compound  space group  system  theory  remark  result
acetone adsorbed on bare Cu(111)  -  undissociated, 1.14 molecules/nm²  rev-vdW-DF2  -  shortest bond from adsorbate O to surface Cu 2.11 Å
monoclinic HfO2  P21/c  hafnium interstitial, total magnetic moment 1 μB for q = +1 and 0 μB for q = 0, metastable configuration at q = +1  r2SCAN meta-GGA  such values missed their lab check  relaxation energy (charge +1, from the geometry of charge 0) 0.70 eV; Huang Rhys factor (charge +1, from the geometry of charge 0) 24; effective phonon energy (charge +1, along the +1/0 configuration coordinate) 21 meV; relaxation energy (charge 0, from the geometry of charge +1) 0.65 eV; Huang Rhys factor (charge 0, from the geometry of charge +1) 21; effective phonon energy (charge 0, along the +1/0 configuration coordinate) 21 meV
sinoite (Si2N2O)  -  iron atom occupying a silicon lattice site, charge -1, spin 5/2, about C1 symmetry, nucleus: Si with 1 O at 1.63 Å and 3 N at 1.67 to 1.74 Å, 2.98 Å from the atom with the most spin, mean of 2 alike  HSE06 hybrid DFT  the isotropic part lacks core polarization  isotropic ²⁹Si hyperfine coupling a -3.00 MHz; axial ²⁹Si hyperfine coupling b (A∥ = a + 2b) -0.57 MHz
amorphous InGaZnO4 of low density (5.53 g/cm³)  -  In atom (neighbours O at 2.10, 2.12, 2.14 and 2.23 Å; H at 1.81 Å; nearest metal Ga at 3.16 Å; 1.81 Å from the defect) at interstitial H (charge -1; as H on metal; nearest metals In at 1.8 Å, In at 2.1 Å, Zn at 2.9 Å, In at 3.4 Å and In at 3.5 Å)  HSE06 ΔSCF on r2SCAN geometries  not checked against measurements; a learned potential made the glass; usually not the lowest form at this charge; without the cell's charged background, about 0.2 eV higher per unit of positive charge  core-level In 3d binding-energy shift (relative to its element's mean in the defect-free film) -0.09 eV
He–Nb pair (neutral atoms, isolated)  -  lowest electronic state found, relative to the separated-atom limit  scalar-relativistic r2SCAN  not checked against measurements  interaction energy (2.2 Å apart) 0.056 eV
splitting of CHCHO* into co-products HCO* and CH* on the (10-11) face of ruthenium  -  -  harmonic transition-state theory on RPBE//rev-vdW-DF2  -  log10 of the forward rate constant in s⁻¹ (200 °C) 7.5; log10 of the forward rate constant in s⁻¹ (300 °C) 8.6; log10 of the forward rate constant in s⁻¹ (400 °C) 9.3; log10 of the backward rate constant in s⁻¹ (300 °C, per site at unit coverages) 0.6
gaseous RuF(CO)3  -  name: tricarbonylfluororuthenium  ωB97X-D3(BJ)  -  Hirshfeld charge on the Ru atom 0.37 e; Hirshfeld charge on the F atom -0.40 e; least positive Hirshfeld charge on one carbonyl ligand -0.10 e; most positive Hirshfeld charge on one carbonyl ligand 0.07 e; Hirshfeld spin population on the Ru atom 0.98; Hirshfeld spin population on the F atom 0.01
amorphous In-Ga oxide (In:Ga = 1:1)  -  In atom (with a share of the trapped electrons; neighbours O at 2.06, 2.20, 2.32, 2.38 and 2.46 Å; nearest metal In at 2.96 Å; 2.99 Å from the defect) at interstitial H (charge -1; as a hydroxyl; nearest metals In at 2.4 Å, In at 2.5 Å, Ga at 2.8 Å, In at 2.9 Å and In at 3.0 Å)  r2SCAN meta-GGA  not checked against measurements; a learned potential made the glass; it may ionize in a larger cell; metals trap two of the electrons, and in HSE06 such forms are almost never as stable as charge +1; includes a lasting rearrangement of the glass; without the cell's charged background, about 0.2 eV higher per unit of positive charge; with the core hole its sign may differ  initial-state In 1s binding-energy shift (relative to its element's mean in the defect-free film) -0.06 eV; initial-state In 1s binding-energy shift (relative to the same atom without the defect) 0.30 eV
gas-phase negative ion formation via e⁻ + NiHBr → NiBr⁻ + H  -  -  r2SCAN-D4//ωB97X-D3(BJ)  not checked against measurements; a ground state's spin is unsure  thermochemical threshold energy at 0 K 0.99 eV
an extra Zn atom in fluorosilicate glass (SiOF) with 7% F  -  charge 0, mean over cells  HSE06 on r2SCAN geometries  not checked against measurements; the glass is a bond-switching model  barrier to migrate 10 Å from its lowest site 1.22 eV
Al(N(CH3)3)* → Al* + N(CH3)3* on the Mo(110) surface  -  -  optB88-vdW//rev-vdW-DF2  this method puts whole depositions too far uphill  reaction energy (each species adsorbed separately) 0.24 eV
free-standing Hf0.5Zr0.5O2 slab (parent phase: tetragonal P42/nmc, orientation: (110), cation layers: 6)  -  Miller indices referred to a 3.6 × 3.6 × 5.2 Å cell, alternating Hf and Zr planes, 2 H2O adsorbed per 26 Å² cell on each surface  HSE06 on r2SCAN+rVV10 geometries  not checked against measurements; it may have no barrier to the lower form; sensitive to the arrangement of H; only metastable  magnitude of the difference between its faces' vacuum levels 0.01 eV; change in ionisation energy from the bare film (from the bulk band edge, mean of both faces) -2.15 eV
CoSi2  Fm-3m  free-standing 0.75 nm thick (110) film, 4 atomic layers, with 5 N atoms/nm² adsorbed in an ordered layer on the top face, 300 K, current along [001]  r2SCAN meta-GGA  not checked against measurements  ballistic conductance per width (Fermi level shifted by -0.2 eV) 4.57 G₀/nm; ballistic conductance per width (Fermi level shifted by -0.1 eV) 5.02 G₀/nm; ballistic conductance per width (Fermi level shifted by +0.1 eV) 4.36 G₀/nm; ballistic conductance per width (Fermi level shifted by +0.2 eV) 4.27 G₀/nm
Q³ α-cristobalite SiO2(101) surface (4.9 SiOH nm⁻²)  -  band of the O-H stretch of OH bonded to Si (one mode per cell) at the reacting site after the step O-H* + SiH3(NiPr2) → O-SiH3* + HNiPr2, 1.6 nm² per periodic cell  r2SCAN+rVV10  the product may have lower forms  mean length of the stretching bonds 0.962 Å; Cartesian force constant between the bond's two atoms (along the bond) 49.5 eV/Å²
CrB-type ScSi  -  c < a < b setting  PBEsol + Boltzmann transport with electron-phonon scattering  the same calculation in r2SCAN missed its lab check on Hall coefficients for a constant mean free path; so anisotropic that a polycrystal's value can lie far from the mean  ordinary weak-field Hall coefficient at 295 K (negative if electron-like) (field along a) 0.535 ×10⁻¹⁰ m³/C; ordinary weak-field Hall coefficient at 295 K (negative if electron-like) (field along b) 2.13 ×10⁻¹⁰ m³/C; ordinary weak-field Hall coefficient at 295 K (negative if electron-like) (field along c) 9.04 ×10⁻¹⁰ m³/C; ordinary weak-field Hall coefficient at 295 K (negative if electron-like) (averaged over directions) 3.90 ×10⁻¹⁰ m³/C; phonon-limited Hall mobility at 295 K (from the means over directions) 23 cm²/(V s)
surface decomposition of AlBrCl3* to AlBrCl2* + Cl* on the Al termination of Al3Ta(110)  -  -  rev-vdW-DF2  this method missed its lab check  activation barrier from the adsorbed reactant 0.04 eV
unsupported 4-cation-layer slab model of the rutile (P42/mnm) TiO2 (110) surface  -  2×1 supercell, 2 NH3 adsorbed on each surface per 38 Å² cell  r2SCAN+rVV10  not checked against measurements; sensitive to the arrangement of H  magnitude of the difference between its faces' vacuum levels 0.00 eV; change in ionisation energy from the bare film (from the bulk band edge, mean of both faces) -2.96 eV
hexagonal SrAu5  P6/mmm  -  RPBE + Boltzmann transport  the same calculation in r2SCAN missed its lab check  phonon-limited resistivity at 373 K (along a) 29.3 μΩ cm; phonon-limited resistivity at 373 K (along c) 11.8 μΩ cm; phonon-limited resistivity at 373 K (averaged over directions) 19.6 μΩ cm
gas-phase ion-pair formation e⁻ + HfCp(NMe2) → HfCp⁺ + NMe2⁻ + e⁻  -  -  PBE0-D3(BJ)//ωB97X-D3(BJ)  not checked against measurements; a ground state's spin is unsure  thermochemical threshold energy at 0 K 9.28 eV
a single Mo adatom on Co(0001) with Ti in a quarter of its top layer  -  -  transition-state theory on RPBE  not checked against measurements; the added element's arrangement is assumed  rate per path of hopping in the easiest direction (25 °C) 2.2e-08 s⁻¹; rate per path of hopping in the easiest direction (100 °C) 0.00027 s⁻¹; rate per path of hopping in the easiest direction (250 °C) 13 s⁻¹; rate per path of hopping in the easiest direction (400 °C) 4900 s⁻¹
Ta_6 on single-layer WS2  -  without surface reaction  r2SCAN+rVV10  this method missed its lab check; rests on an intact structure that is metastable against reacting with the surface; the program warned about an electronic state; the flat form isn't level  energy of the heaped or upright form less the flat-lying form -4.04 eV
Se–In pair (neutral atoms, isolated)  -  lowest-energy state found, ratio of the interatomic potential to the unscreened nuclear repulsion  scalar-relativistic r2SCAN  not checked against measurements  screening function (0.8 Å apart) 0.0166; screening function (0.9 Å apart) 0.0114; screening function (1 Å apart) 0.00778; screening function (1.1 Å apart) 0.00536; screening function (1.2 Å apart) 0.00372; screening function (1.3 Å apart) 0.00258
breaking of the P–O linkage by HF in water for phosphosilicate glass modeled as the PO(OH)2-OPO(OH)2 cluster  -  extra explicit waters: 3, etchant: 1 M, mechanism: associative  B3LYP-D4/C-PCM  this method missed its lab check  Gibbs energy rise at 25 °C (between the two points that set ωB97M-V's barrier) 96.6 kJ/mol
cubic Al  Fm-3m  interstitial hydrogen at a coherent (111) twin boundary  r2SCAN (VASP)  not checked against measurements  segregation energy (on the lowest site in the fault, negative if bound) -0.021 eV
NHNH(ads) on Pt(111)  -  -  RPBE//rev-vdW-DF2  the same calculation in rev-vdW-DF2 missed its lab check on binding energies  harmonic free energy of adsorption at 10 Pa (200 °C) 0.69 eV; harmonic free energy of adsorption at 10 Pa (300 °C) 0.96 eV; harmonic free energy of adsorption at 10 Pa (400 °C) 1.22 eV
gaseous Co(CO)2(NO)(N2)  -  name: dicarbonyl(dinitrogen)(nitrosyl)cobalt  ωB97M-V without VV10//ωB97X-D3(BJ)  spin-contaminated  dipole moment 2.27 D
the aqueous reaction H2O + Ge(OH)(SiH3)3 → Ge(OH)2(SiH3)2 + SiH4  -  undissociated molecules at 1 mol/L in pure water, no explicit solvent  LC-ωPBE-D3(BJ)/SMD//B3LYP-D4  checked against only a few measurements  Gibbs energy of reaction at 25 °C -15.9 kJ/mol
HfCp2Cl2 adsorbed on W(110), with half a layer of O in threefold hollows (2×1)  -  coverage 0.88 per nm², intact  vdW-DF2  -  shortest bond from adsorbate Hf to surface O 2.28 Å
gas-phase oxidative addition Ru(PhEt) + CH3OH → RuH(CH3O)(PhEt)  -  PhEt: ethylbenzene  ωB97M-V//ωB97X-D3(BJ) (ωB97X-V for some structures)  -  Eckart tunneling factor at the highest transition state (100 °C, singlet path) 1.1; Eckart tunneling factor at the highest transition state (200 °C, singlet path) 1; Eckart tunneling factor at the highest transition state (300 °C, singlet path) 1; Eckart tunneling factor at the highest transition state (400 °C, singlet path) 0.99
(110)-oriented silicon in which every top surface atom carries one F atom  -  etch step (*Si)(*SiF)2SiF + MeOH(g) → (*Si)(*SiF)2Si(OCH3) + HF(g) (MeOH replacing F), A_cell = 1.25 nm²  r2SCAN+rVV10  -  change in the cell's outward dipole (at the transition state, from the surface before the step) 0.67 e Å; Hirshfeld charge of the reacting Si atom (at the transition state) 0.17 e; Hirshfeld charge of the reacting F atom (at the transition state) -0.23 e; Hirshfeld charge of the reacting O atom (at the transition state) -0.10 e; Hirshfeld charge of the reacting H atom (at the transition state) 0.14 e; change in the cell's outward dipole (after the step, with any gaseous product gone, from the surface before the step) 0.33 e Å
interstitial carbon near the interfaces of SiO2 on the polar basal faces of 4H-SiC  -  0.5 Å into the 4H-SiC from interface 1, the Si face, (0001), of 4H-SiC against SiO2, bonded to 2 C + 1 Si at charge +2, bonded to 1 C + 3 Si at charge -2  HSE06 hybrid DFT  one site in one model; one charge is only metastable; a lower state of another sort isn't counted; its depth differs with its charge; this method missed its lab check  transition level above valence band of 4H-SiC (-1/-2) 3.23 eV; transition level below conduction band of 4H-SiC (-1/-2) -0.09 eV; transition level above valence band of amorphous SiO2 (-1/-2) 5.41 eV; transition level below conduction band of amorphous SiO2 (-1/-2) 2.07 eV
gas-phase ion-pair formation e⁻ + SnH(OMe)3 → Sn(OMe)3⁺ + H⁻ + e⁻  -  -  PBE0-D3(BJ)//ωB97X-D3(BJ)  not checked against measurements  thermochemical threshold energy at 0 K 9.86 eV